DFT results

Q: What does Boltzmann equation in PET-MAD, on a structure that the potential relaxed and DFT didn't give for orthorhombic sodium copper phosphide (Na2CuP) [Cmcm] (temperature: 300)?
A: The wave-like tunneling fraction of κL at room temperature from the Boltzmann transport equation with a machine learning potential is 7 %, the proportion of heat-carrying phonon scattering due to 4-phonon interactions at room temperature (Peierls-Boltzmann equation, machine-learning force field) is 11 % and the κ-weighted median phonon MFP (MLIP, BTE, 300 K) is 10.1 nm.

Q: What does Boltzmann equation in PET-MAD, on a structure that the potential relaxed and DFT didn't give for orthorhombic lithium calcium nitride (LiCaN) [Pnma] (temperature: 300)?
A: The wave-like tunneling fraction of κL at room temperature from the Boltzmann transport equation with a machine learning potential is 4 %, the proportion of heat-carrying phonon scattering due to 4-phonon interactions at room temperature (Peierls-Boltzmann equation, machine-learning force field) is 4 % and the κ-weighted median phonon MFP (MLIP, BTE, 300 K) is 22.3 nm.

Q: What does Boltzmann equation in PET-MAD, on a structure that the potential relaxed and DFT didn't give for monoclinic Ag2Hg2GeO4 [C2] (temperature: 300)?
A: The wave-like tunneling fraction of κL at room temperature from the Boltzmann transport equation with a machine learning potential is 8 %, the proportion of heat-carrying phonon scattering due to 4-phonon interactions at room temperature (Peierls-Boltzmann equation, machine-learning force field) is 13 % and the κ-weighted median phonon MFP (MLIP, BTE, 300 K) is 38.0 nm.

Task: estimate the Boltzmann equation in PET-MAD, on a structure that the potential relaxed and DFT didn't result for tetragonal barium beryllium nitride (Ba2BeN2) [I4/mmm] (temperature: 300).
Answer: wave-like tunneling fraction of κL at room temperature from the Boltzmann transport equation with a machine learning potential 6 %, proportion of heat-carrying phonon scattering due to 4-phonon interactions at room temperature (Peierls-Boltzmann equation, machine-learning force field) 16 % and κ-weighted median phonon MFP (MLIP, BTE, 300 K) 11.8 nm

Q: What does Boltzmann equation in PET-MAD, on a structure that the potential relaxed and DFT didn't give for tetragonal Ba4P2Te [I-42d] (temperature: 300)?
A: The wave-like tunneling fraction of κL at room temperature from the Boltzmann transport equation with a machine learning potential is 14 %, the proportion of heat-carrying phonon scattering due to 4-phonon interactions at room temperature (Peierls-Boltzmann equation, machine-learning force field) is 8 % and the κ-weighted median phonon MFP (MLIP, BTE, 300 K) is 20.0 nm.

Q: What does Boltzmann equation in PET-MAD, on a structure that the potential relaxed and DFT didn't give for orthorhombic SrTeO3 (strontium tellurite) [Pnma] (temperature: 300)?
A: The wave-like tunneling fraction of κL at room temperature from the Boltzmann transport equation with a machine learning potential is 8 %, the proportion of heat-carrying phonon scattering due to 4-phonon interactions at room temperature (Peierls-Boltzmann equation, machine-learning force field) is 7 % and the κ-weighted median phonon MFP (MLIP, BTE, 300 K) is 15.5 nm.

Task: estimate the Boltzmann equation in PET-MAD, on a structure that the potential relaxed and DFT didn't result for hexagonal Sr3SnSiSe7 [P6_3] (temperature: 300).
Answer: wave-like tunneling fraction of κL at room temperature from the Boltzmann transport equation with a machine learning potential 18 %, proportion of heat-carrying phonon scattering due to 4-phonon interactions at room temperature (Peierls-Boltzmann equation, machine-learning force field) 6 % and κ-weighted median phonon MFP (MLIP, BTE, 300 K) 23.9 nm

Task: estimate the Boltzmann equation in PET-MAD, on a structure that the potential relaxed and DFT didn't result for trigonal CaI2 (calcium iodide) [P-3m1] (temperature: 300).
Answer: wave-like tunneling fraction of κL at room temperature from the Boltzmann transport equation with a machine learning potential 13 %, proportion of heat-carrying phonon scattering due to 4-phonon interactions at room temperature (Peierls-Boltzmann equation, machine-learning force field) 17 % and κ-weighted median phonon MFP (MLIP, BTE, 300 K) 15.1 nm

Task: estimate the Boltzmann equation in PET-MAD, on a structure that the potential relaxed and DFT didn't result for AuScO2 [R-3m] (temperature: 300).
Answer: wave-like tunneling fraction of κL at room temperature from the Boltzmann transport equation with a machine learning potential 1 %, proportion of heat-carrying phonon scattering due to 4-phonon interactions at room temperature (Peierls-Boltzmann equation, machine-learning force field) 13 % and κ-weighted median phonon MFP (MLIP, BTE, 300 K) 46.1 nm

Task: estimate the Boltzmann equation in PET-MAD, on a structure that the potential relaxed and DFT didn't result for monoclinic AcAgPo2 [P2_1/c] (temperature: 300).
Answer: wave-like tunneling fraction of κL at room temperature from the Boltzmann transport equation with a machine learning potential 24 %, proportion of heat-carrying phonon scattering due to 4-phonon interactions at room temperature (Peierls-Boltzmann equation, machine-learning force field) 13 %, κ-weighted median phonon MFP (MLIP, BTE, 300 K) 12.8 nm, a-axis lattice thermal conductivity at room temperature (BTE, machine-learned potential) 0.46 W/m·K, BTE-calculated LTC along the b axis at room temperature using a machine-learning force field (MLFF) 0.70 W/m·K and lattice thermal conductivity κL in the c direction at room temperature from the phonon BTE with a machine learning interatomic potential 0.52 W/m·K

Task: estimate the Boltzmann equation in PET-MAD, on a structure that the potential relaxed and DFT didn't result for orthorhombic KAuO2 (potassium aurate) [Cmcm] (temperature: 300).
Answer: wave-like tunneling fraction of κL at room temperature from the Boltzmann transport equation with a machine learning potential 4 %, proportion of heat-carrying phonon scattering due to 4-phonon interactions at room temperature (Peierls-Boltzmann equation, machine-learning force field) 14 % and κ-weighted median phonon MFP (MLIP, BTE, 300 K) 10.5 nm

Task: estimate the Boltzmann equation in PET-MAD, on a structure that the potential relaxed and DFT didn't result for Y2O3 [Ia-3] (temperature: 300, grain: 20).
Answer: wave-like tunneling fraction of κL at room temperature from the Boltzmann transport equation with a machine learning potential 7 %, proportion of heat-carrying phonon scattering due to 4-phonon interactions at room temperature (Peierls-Boltzmann equation, machine-learning force field) 2 %, κ-weighted median phonon MFP (MLIP, BTE, 300 K) 120.0 nm and mean LTC in 20 nm grains at room temperature from Boltzmann transport calculations using a machine-learned force field 3.76 W/m·K

Q: What does Boltzmann equation in PET-OMat, on a structure that the potential relaxed and DFT didn't give for rhombohedral thallium uranium oxide (Tl6UO12) [R-3] (temperature: 300)?
A: The wave-like tunneling fraction of κL at room temperature from the Boltzmann transport equation with a machine learning potential is 37 %, the proportion of heat-carrying phonon scattering due to 4-phonon interactions at room temperature (Peierls-Boltzmann equation, machine-learning force field) is 9 % and the κ-weighted median phonon MFP (MLIP, BTE, 300 K) is 8.4 nm.

Task: estimate the Boltzmann equation in PET-MAD, on a structure that the potential relaxed and DFT didn't result for trigonal BiPO4 (bismuth(III) phosphate) [P3_121] (temperature: 300).
Answer: wave-like tunneling fraction of κL at room temperature from the Boltzmann transport equation with a machine learning potential 33 %, proportion of heat-carrying phonon scattering due to 4-phonon interactions at room temperature (Peierls-Boltzmann equation, machine-learning force field) 19 % and κ-weighted median phonon MFP (MLIP, BTE, 300 K) 7.7 nm

Q: What does Boltzmann equation in PET-MAD, on a structure that the potential relaxed and DFT didn't give for tetragonal La2ThO4Te [P4/mmm] (temperature: 300)?
A: The wave-like tunneling fraction of κL at room temperature from the Boltzmann transport equation with a machine learning potential is 2 %, the proportion of heat-carrying phonon scattering due to 4-phonon interactions at room temperature (Peierls-Boltzmann equation, machine-learning force field) is 5 % and the κ-weighted median phonon MFP (MLIP, BTE, 300 K) is 31.6 nm.

Task: estimate the Boltzmann equation in PET-MAD, on a structure that the potential relaxed and DFT didn't result for orthorhombic bismuth titanium oxide (Bi2TiO5) [Cmc2_1] (temperature: 300).
Answer: wave-like tunneling fraction of κL at room temperature from the Boltzmann transport equation with a machine learning potential 35 %, proportion of heat-carrying phonon scattering due to 4-phonon interactions at room temperature (Peierls-Boltzmann equation, machine-learning force field) 18 % and κ-weighted median phonon MFP (MLIP, BTE, 300 K) 6.5 nm

Task: estimate the Boltzmann equation in PET-MAD, on a structure that the potential relaxed and DFT didn't result for monoclinic ordered K1.5Na1.5P [P2_1/m] (temperature: 300).
Answer: wave-like tunneling fraction of κL at room temperature from the Boltzmann transport equation with a machine learning potential 43 %, proportion of heat-carrying phonon scattering due to 4-phonon interactions at room temperature (Peierls-Boltzmann equation, machine-learning force field) 14 % and κ-weighted median phonon MFP (MLIP, BTE, 300 K) 4.5 nm

Task: estimate the Boltzmann equation in PET-MAD, on a structure that the potential relaxed and DFT didn't result for rhombohedral ZnTiO3 (zinc metatitanate) [R3c] (temperature: 300, grain: 20).
Answer: wave-like tunneling fraction of κL at room temperature from the Boltzmann transport equation with a machine learning potential 12 %, proportion of heat-carrying phonon scattering due to 4-phonon interactions at room temperature (Peierls-Boltzmann equation, machine-learning force field) 13 %, κ-weighted median phonon MFP (MLIP, BTE, 300 K) 26.0 nm and mean LTC in 20 nm grains at room temperature from Boltzmann transport calculations using a machine-learned force field 2.88 W/m·K

Task: estimate the Boltzmann equation in PET-MAD, on a structure that the potential relaxed and DFT didn't result for monoclinic FePTe [P2_1/c] (temperature: 300).
Answer: wave-like tunneling fraction of κL at room temperature from the Boltzmann transport equation with a machine learning potential 1 %, proportion of heat-carrying phonon scattering due to 4-phonon interactions at room temperature (Peierls-Boltzmann equation, machine-learning force field) 2 % and κ-weighted median phonon MFP (MLIP, BTE, 300 K) 140.2 nm

Task: estimate the Boltzmann equation in PET-MAD, on a structure that the potential relaxed and DFT didn't result for orthorhombic potassium zinc oxide (K2ZnO2) [Ibam] (temperature: 300).
Answer: wave-like tunneling fraction of κL at room temperature from the Boltzmann transport equation with a machine learning potential 27 %, proportion of heat-carrying phonon scattering due to 4-phonon interactions at room temperature (Peierls-Boltzmann equation, machine-learning force field) 18 % and κ-weighted median phonon MFP (MLIP, BTE, 300 K) 1.8 nm

Q: What does Boltzmann equation in PET-MAD, on a structure that the potential relaxed and DFT didn't give for orthorhombic titanium tin oxide (TiSnO4) [Cmm2] (temperature: 300)?
A: The wave-like tunneling fraction of κL at room temperature from the Boltzmann transport equation with a machine learning potential is 4 %, the proportion of heat-carrying phonon scattering due to 4-phonon interactions at room temperature (Peierls-Boltzmann equation, machine-learning force field) is 8 % and the κ-weighted median phonon MFP (MLIP, BTE, 300 K) is 34.1 nm.

Task: estimate the Boltzmann equation in PET-MAD, on a structure that the potential relaxed and DFT didn't result for tetragonal platinum hafnium oxide (PtHfO4) [I4_1md] (temperature: 300, grain: 20).
Answer: wave-like tunneling fraction of κL at room temperature from the Boltzmann transport equation with a machine learning potential 3 %, proportion of heat-carrying phonon scattering due to 4-phonon interactions at room temperature (Peierls-Boltzmann equation, machine-learning force field) 5 %, κ-weighted median phonon MFP (MLIP, BTE, 300 K) 65.8 nm and mean LTC in 20 nm grains at room temperature from Boltzmann transport calculations using a machine-learned force field 5.32 W/m·K

Task: estimate the Boltzmann equation in PET-MAD, on a structure that the potential relaxed and DFT didn't result for orthorhombic rubidium gold oxide (RbAuO2) [Pmmm] (temperature: 300).
Answer: wave-like tunneling fraction of κL at room temperature from the Boltzmann transport equation with a machine learning potential 1 %, proportion of heat-carrying phonon scattering due to 4-phonon interactions at room temperature (Peierls-Boltzmann equation, machine-learning force field) 17 % and κ-weighted median phonon MFP (MLIP, BTE, 300 K) 17.7 nm

Q: What does Boltzmann equation in PET-MAD, on a structure that the potential relaxed and DFT didn't give for monoclinic sodium zinc nickel oxide (Na2ZnNi3O8) [C2/m] (temperature: 300)?
A: The wave-like tunneling fraction of κL at room temperature from the Boltzmann transport equation with a machine learning potential is 7 %, the proportion of heat-carrying phonon scattering due to 4-phonon interactions at room temperature (Peierls-Boltzmann equation, machine-learning force field) is 12 % and the κ-weighted median phonon MFP (MLIP, BTE, 300 K) is 13.5 nm.

Task: estimate the Boltzmann equation in PET-MAD, on a structure that the potential relaxed and DFT didn't result for monoclinic Rb2SiSe3 [C2/m] (temperature: 300).
Answer: wave-like tunneling fraction of κL at room temperature from the Boltzmann transport equation with a machine learning potential 29 %, proportion of heat-carrying phonon scattering due to 4-phonon interactions at room temperature (Peierls-Boltzmann equation, machine-learning force field) 18 % and κ-weighted median phonon MFP (MLIP, BTE, 300 K) 4.1 nm

Q: What does Boltzmann equation in PET-MAD, on a structure that the potential relaxed and DFT didn't give for rhombohedral sodium bismuth indium oxide (NaBi2InO6) [R3] (temperature: 300)?
A: The wave-like tunneling fraction of κL at room temperature from the Boltzmann transport equation with a machine learning potential is 18 %, the proportion of heat-carrying phonon scattering due to 4-phonon interactions at room temperature (Peierls-Boltzmann equation, machine-learning force field) is 6 % and the κ-weighted median phonon MFP (MLIP, BTE, 300 K) is 44.1 nm.

Task: estimate the Boltzmann equation in PET-MAD, on a structure that the potential relaxed and DFT didn't result for BaSnF6 [R-3] (temperature: 300).
Answer: wave-like tunneling fraction of κL at room temperature from the Boltzmann transport equation with a machine learning potential 13 %, proportion of heat-carrying phonon scattering due to 4-phonon interactions at room temperature (Peierls-Boltzmann equation, machine-learning force field) 16 % and κ-weighted median phonon MFP (MLIP, BTE, 300 K) 5.4 nm

Q: What does Boltzmann equation in PET-MAD, on a structure that the potential relaxed and DFT didn't give for TlBO3 [R-3c] (temperature: 300)?
A: The wave-like tunneling fraction of κL at room temperature from the Boltzmann transport equation with a machine learning potential is 4 %, the proportion of heat-carrying phonon scattering due to 4-phonon interactions at room temperature (Peierls-Boltzmann equation, machine-learning force field) is 8 % and the κ-weighted median phonon MFP (MLIP, BTE, 300 K) is 22.3 nm.

Q: What does Boltzmann equation in PET-MAD, on a structure that the potential relaxed and DFT didn't give for tetragonal rubidium lithium titanium telluride (Rb2Li2TiTe4) [P4_2/mcm] (temperature: 300)?
A: The wave-like tunneling fraction of κL at room temperature from the Boltzmann transport equation with a machine learning potential is 22 %, the proportion of heat-carrying phonon scattering due to 4-phonon interactions at room temperature (Peierls-Boltzmann equation, machine-learning force field) is 24 % and the κ-weighted median phonon MFP (MLIP, BTE, 300 K) is 8.3 nm.

Q: What does Boltzmann equation in PET-MAD, on a structure that the potential relaxed and DFT didn't give for monoclinic sodium silver tin oxide (NaAgSnO3) [C2/m] (temperature: 300)?
A: The wave-like tunneling fraction of κL at room temperature from the Boltzmann transport equation with a machine learning potential is 16 %, the proportion of heat-carrying phonon scattering due to 4-phonon interactions at room temperature (Peierls-Boltzmann equation, machine-learning force field) is 14 % and the κ-weighted median phonon MFP (MLIP, BTE, 300 K) is 6.9 nm.

Task: estimate the Boltzmann equation in PET-MAD, on a structure that the potential relaxed and DFT didn't result for trigonal Hf2N2S [P-3m1] (temperature: 300).
Answer: wave-like tunneling fraction of κL at room temperature from the Boltzmann transport equation with a machine learning potential 1 %, proportion of heat-carrying phonon scattering due to 4-phonon interactions at room temperature (Peierls-Boltzmann equation, machine-learning force field) 5 % and κ-weighted median phonon MFP (MLIP, BTE, 300 K) 30.2 nm

Task: estimate the Boltzmann equation in PET-MAD, on a structure that the potential relaxed and DFT didn't result for SrCa2I6 [P-31m] (temperature: 300).
Answer: wave-like tunneling fraction of κL at room temperature from the Boltzmann transport equation with a machine learning potential 20 %, proportion of heat-carrying phonon scattering due to 4-phonon interactions at room temperature (Peierls-Boltzmann equation, machine-learning force field) 22 % and κ-weighted median phonon MFP (MLIP, BTE, 300 K) 3.9 nm